## SnSi₂ (P3̄m1)
PET-OMAD-S (machine-learned potential) results
volume: 24 A^3/atom